Simulation summary

Crystal; Symmetry; Case; Method; Remark; Result
zinc-blende AlP; F-43m; Ga on Al's site, neutral, 1e20 defects/cm³; PBEsol (partly with r²SCAN force constants) + T-matrix and Boltzmann transport; the same calculation in r2SCAN missed its lab check; "lattice thermal conductivity κL at 300 K in the mass-only approximation for defect scattering 53.7 W m-1 K-1; lattice thermal conductivity at 300 K with defect scattering from force-constant changes only 81.8 W m-1 K-1"
cyclo[CCCHCHCH] adsorbed on Si/Ti-terminated C54-TiSi2(131) (axes a < b < c); -; -; optB88-vdW//rev-vdW-DF2; the same calculation in rev-vdW-DF2 missed its lab check; formation energy w.r.t. CH4(g) + H2(g) 4.48 eV
decomposition of the NbF adsorbate to Nb and F adatoms on silicon-terminated NbSi2(10-12); -; -; r²SCAN+rVV10//rev-vdW-DF2; "the same calculation in rev-vdW-DF2 missed its lab check; the saddle has no imaginary mode on a rigid slab; an earlier saddle may be higher"; Ea from the adsorbed reactant 0.85 eV
Zr(NMe2)4 adsorbed on bare NiAl(110); -; coverage 1.08 per nm², intact; r²SCAN+rVV10; -; "shortest Zr_ads–Ni_surf bond distance 2.70 Å; shortest N_ads–Al_surf bond distance 1.98 Å; largest adsorption-induced change in Zr-N bond length 0.312 Å; largest adsorption-induced change in C-N bond length 0.032 Å"
GeO2 with an amorphous structure; -; reaction Ge-O + HF → Ge-F + H-O of one molecule with one Ge-O bond, single 1.76 Å bond picked for low TS energy, attacked Ge 4-fold coordinated by O, leaving O 2-fold coordinated by Ge, bond angle at that O 110°; rev-vdW-DF2 on r²SCAN+rVV10 geometries; "barely checked against measurements; a learned potential made the glass; probably about 0.2 eV too low, to judge by coupled cluster on molecules; the attacked bond doesn't fully break"; energy of the activated complex relative to the free gas and the bare glass 0.05 eV
α-quartz SiO2(0001) surface with 9.7 geminal OH groups per nm²; -; "etch step (*O)SiF3 + H2S(g) → *OH + SiF3(SH)(g) (H2S breaking the last Si-O back bond; once the site has reacted with 1 HF), periodic slab with a lateral area of 1.44 nm²"; r²SCAN+rVV10; -; post-reaction outward dipole of the simulation cell minus that of the pre-reaction surface (any gas-phase product excluded) 0.04 e Å
monoclinic HfO2; -; Ni-for-Hf substitution, charge -2, spin 1, about C1 symmetry, nucleus: O with 3 Hf at 2.10 to 2.18 Å and 1 Ni at 2.29 Å, 2.29 Å from the atom with the most spin; HSE06; -; "¹⁷O isotropic hyperfine coupling constant -11.3 MHz; electron–nuclear dipolar coupling constant T for ¹⁷O (A∥ = A_iso + 2T) -2.50 MHz; ¹⁷O CQ -0.76 MHz; asymmetry parameter η 0.08; integrated spin magnetization in the atom's Voronoi volume 0.021 electrons; s-orbital spin population in the atom's PAW sphere 0.003 electrons"
Si(111), with one CH3 on each top Si atom; -; etch step (*Si)3Si(CH3) + HF(g) + H2O(g) → (*Si)2SiF(CH3) + *SiH + H2O(g) (HF breaking the Si-Si back bond, with H2O as the proton's relay), 1.15 nm² cell; HSE06-D3(BJ)//r²SCAN+rVV10 with a CCSD(T) cluster correction; not checked against measurements; "co-adsorption energy of the two reactant molecules (negative if bound) -0.56 eV; E(separated products) − E(separated reactants) 0.24 eV; E(adsorbed products) − E(separated reactants) 0.04 eV; desorption energy of the gas-phase product 0.20 eV"
CH3CHCH2 adspecies on the Si termination of Mo3Si(110); -; -; r²SCAN+rVV10//rev-vdW-DF2; the same calculation in rev-vdW-DF2 missed its lab check; "chemisorption or physisorption energy (negative if bound) -0.82 eV; formation energy w.r.t. CH4(g) + H2(g) 2.35 eV"
ZnPdY; P-62m, hexagonal; cell and coordinates from the r²SCAN meta-GGA; HSE06; -; average Fermi velocity 4.93 ×10⁵ m/s
substrate-free ZrO2 film with a thickness of 6 cation layers, cut parallel to the (001) plane of the polar Pca21 crystal; -; polar c direction, each 53 Å² 1×2 cell carrying 2 OH⁻ on its positive polar surface and as many H⁺ on its negative one, with 1 Ge in place of Zr in the outermost cation plane on the positive side; one-shot HSE06 on r²SCAN+rVV10 orbitals and geometries; the same calculation in r2SCAN+rVV10 missed its lab check; segregation energy from the film's middle (negative if favorable) -1.046 eV per Ge
beta-Ga2O3; -; C-for-O substitution, charge -2, at a 4-fold site of O, Cs symmetry, local vibrational mode: the only one, mainly a stretch of Ga-C; r2SCAN; its lab check passed, but had no case like this; "harmonic vibrational wavenumber 926 cm-1; harmonic vibrational wavenumber after ¹²C → ¹³C isotopic substitution of the defect's C 894 cm-1"
perovskite SrTiO3 with 3 Sr replaced by Ba in a supercell of 4 formula units; -; lowest arrangement found, (110) film at 0% biaxial strain, space group Pm, pseudocubic axes a ≤ b; PBEsol on r²SCAN+rVV10 geometries; "not checked against measurements; for one orientation of the dopants"; "site-averaged aa component of the Ti Born effective charge tensor 6.39 e; average Born effective charge of Ti along the b axis 6.39 e; Born effective charge along c averaged over all Ti ions 6.41 e; site-averaged aa component of the O Born effective charge tensor -3.04 e; average Born effective charge of O along the b axis -3.04 e; Born effective charge along c averaged over all O ions -3.05 e"
zircon-type ZrSiO4; -; missing Zr atom, most stable geometry for each charge state; r2SCAN; not checked against measurements; "lowest eigenvalue of the elastic dipole tensor in charge state -2, with the Fermi level at the VBM (positive for lattice expansion) 1.7 eV; intermediate principal value of the force dipole tensor (elastic dipole, positive for dilation of the crystal) in the -2 charge state, EF at the valence band top 14.0 eV; most positive principal value of the elastic dipole tensor for charge state -2, Fermi level pinned at the VBM (positive for an expansive defect) 15.2 eV"
gaseous HfI4; -; name: hafnium tetraiodide; ωB97X-D3(BJ); -; "ZPVE 0.071 eV; lowest vibrational frequency in the harmonic approximation 44 cm-1; max. harmonic vib. freq. 238 cm-1"
reaction Ti(CH3CH(CH3)O)2(NH)* → Ti(CH3CH(CH3)OH)(CH3CH(CH3)O)N* on N/Ti-terminated TiN(100); -; -; harmonic transition-state theory on r²SCAN+rVV10//rev-vdW-DF2; the same calculation in rev-vdW-DF2 missed its lab check on barriers; "log10 of the forward rate coefficient in s⁻¹ at 200 °C -8.5; log10 of the forward rate coefficient in s⁻¹ at 300 °C -4.9; log10 of the forward rate coefficient in s⁻¹ at 400 °C -2.3; log₁₀ of the backward rate constant kb (s⁻¹) at 300 °C 10.8"
Mo(110) (clean surface); -; "surface Mo atom (bonded to 10 Mo, and to Cl of the adsorbate; level with the adsorbate-free surface's top heavy atom; one of 6 alike) beside reacted PCl3 (split into P (on Mo) and 3 × Cl (on Mo)), coverage 0.89 × 10¹⁴ cm⁻²"; RPBE ΔSCF on r²SCAN+rVV10 geometries; "its lab check passed, but had no case like this; other products may be lower"; "Mo 3d5/2 binding energy (referenced to the Fermi level, calibrated to one measured line) 227.73 eV; Mo 3d5/2 BE shift from the substrate signal -0.17 eV"
m-ZrO2; -; N-for-O substitution, charge 0, spin 1/2, on the O site with 3 Zr at a mean 2.09 Å, about C1 symmetry, nucleus: Zr with 6 O at 2.04 to 2.27 Å and 1 N at 2.20 Å, 2.2 Å from the atom with the most spin; r²SCAN on HSE06 geometries; this charge is never the stable one; "CQ(⁹¹Zr) -28.7 MHz; integrated spin magnetization in the atom's Voronoi volume -0.009 electrons"
Zn(C2H5)_ads + H_ads → Zn_ads + C2H6_ads on the (0001) surface of cobalt; -; -; RPBE//rev-vdW-DF2; this method puts whole depositions too far uphill; reaction energy with each species adsorbed separately 0.04 eV
H2* + F* → HF* + H* on the silicon-terminated (112) surface of tetragonal WSi2; -; -; rev-vdW-DF2; -; "d(H–H) at the saddle point for the bond being cleaved 0.98 Å; hydrogen-fluorine distance in the activated complex (bond being formed) 1.24 Å; transition-state imaginary-mode wavenumber with immobile slab atoms, sign dropped 790 cm-1; net QTAIM charge on the adsorbate in the transition state -0.80 e; ΔE_ZPE‡ for the forward reaction 0.04 eV"
Y_Zr + V_O complex at the (010)-plane 180° domain wall in Pca2₁ orthorhombic ZrO2; -; for a complex in the +1 charge state at (0, 0, 0) and (0.25, -0.25, -0.25) of the nonpolar parent cell, one per 54 Å² of wall, 3-fold oxygen site, tetragonal distortion unreversed, polar layers in registry; r²SCAN on r²SCAN+rVV10 geometries; "not checked against measurements; uncorrected for its images' field, which can attract the wall; the defect changes its form as the wall passes"; absolute energy difference between the two domains 0.044 eV
an adlayer of atomic N on Si-terminated hexagonal MoSi2(10-11); -; 1.07 nm² cell; r²SCAN+rVV10//rev-vdW-DF2; "not checked against measurements; the surface itself rearranges; lies above a mixture of thinner and denser layers in rev-vdW-DF2"; "adsorbate formation energy averaged over the layer, 5.6 nm⁻², with the chemical potential set by N2(g) -0.81 eV; adsorbate formation energy averaged over the layer, 7.5 nm⁻², with the chemical potential set by N2(g) -0.88 eV; adsorbate formation energy averaged over the layer, 9.4 nm⁻², with the chemical potential set by N2(g) -1.04 eV; adsorbate formation energy averaged over the layer, 11.2 nm⁻², with the chemical potential set by N2(g) -1.09 eV; adsorbate formation energy averaged over the layer, 13.1 nm⁻², with the chemical potential set by N2(g) -1.14 eV"
wurtzite Al0.75Sc0.25N doped with 16.7% Y on the cation sites; -; (0001)-oriented film at -1% biaxial strain, single Al28Sc12Y8N48 special quasirandom structure; r2SCAN; not checked against measurements; stiffened longitudinal acoustic velocity along c 8.14 km s⁻¹
L21 InNi2Sc; -; cell and coordinates from the r²SCAN meta-GGA; r2SCAN; -; average Fermi velocity 5.39 ×10⁵ m/s
isolated Ir adatom on the clean (001) surface of tetragonal β-Mo2N-type W2N; -; -; RPBE; "the same calculation in r2SCAN+rVV10 missed its lab check on metal adatoms; the adatom is metastable, as it's lower once it enters or rearranges the surface; the surface is metastable, as it has a lower form"; adatom adsorption energy, E_ads = E(slab+atom) − E(slab) − E(atom) -6.211 eV
previously bare (111) facet of bixbyite-phase In2O3 on which O atoms at an areal density of 5.1 nm⁻² have each been replaced with 2 Cl; -; reaction O(surface) + 2 HCl(g) → 2 Cl(surface) + H2O(g), lateral cell area of 1.78 nm²; rev-vdW-DF2//r²SCAN+rVV10; "not checked against measurements; a rebuilt layer, which a real surface needn't reach"; "average reaction energy from zero to this coverage -1.71 eV; coverage-averaged reaction energy, 3.4 nm⁻² → this coverage -1.01 eV"
the aqueous equilibrium [NbO(OH)3(H2O)2] + HF ⇌ [NbOF(OH)2(H2O)2] + H2O; -; -; ωB97M-V/SMD//B3LYP-D4 with 12 explicit outer waters; not checked against measurements, and ωB97M-V/SMD's mean absolute error on binding constants is 1.8 log units; "decimal logarithm of the equilibrium constant K at 25 °C 7.4; standard Gibbs free energy of reaction at 25 °C -42.3 kJ mol⁻¹"
gaseous TeF2; -; name: tellurium difluoride; r²SCAN-D4//ωB97X-D3(BJ); this method's mean absolute error is over its lab check's limit; adiabatic electron affinity (EA_a) 2.36 eV
the reaction CH3CH2OH* + N(CH3)2* → HN(CH3)2* + CH3CH2O* on W(110); -; -; harmonic transition-state theory on rev-vdW-DF2; this method missed its lab check on barriers; "log10 of the forward rate constant in site⁻¹ s⁻¹ at 200 °C and unit coverages 7.9; log10 of the forward rate constant in site⁻¹ s⁻¹ at 300 °C and unit coverages 8.8; log10 of the forward rate constant in site⁻¹ s⁻¹ at 400 °C and unit coverages 9.4; log10(k_rev/s⁻¹) at 300 °C, per site at unit coverages 2.9"
polar orthorhombic (Pca21) HfO2 with N on 1.56% of the anion sites and F on 1.56% of the anion sites; -; zero stress, Hf32O62NF supercell, single domain, axis 1 ∥ long axis, axis 3 ∥ P (fluorite reference); r²SCAN+rVV10; -; "clamped-ion contribution to the piezoelectric constant e33 0.61 C/m²; ionic contribution to the piezoelectric coefficient e33 -1.88 C/m²; elastic constant C33 without internal-strain relaxation 455 GPa"
CH3C(O)N(a) → CH3CN(a) + O(a) on the Cu(111) facet; -; -; rev-vdW-DF2; -; "C-O bond length in the transition state (breaking bond) 1.77 Å; transition-state imaginary-mode wavenumber with immobile slab atoms, sign dropped 385 cm-1; net QTAIM charge on the adsorbate in the transition state -1.03 e; ΔE_ZPE‡ for the forward reaction -0.06 eV"
tetragonal (P4mm) KNbO3(001) sandwiched between MoO2-terminated SrMoO3(001) electrodes under short-circuit conditions; -; film: 17 cation layers, termination: KO, electrodes: SrMoO3 (cubic perovskite) strained to the film, model: abrupt single-domain; r²SCAN+rVV10; "not checked against measurements; carriers spilled into the film in r2SCAN+rVV10, so barriers and fields reflect a pinned band edge, not the interface"; normal component of the zero-field polarisation for the structure at the film's mid-thickness 31.8 μC cm⁻²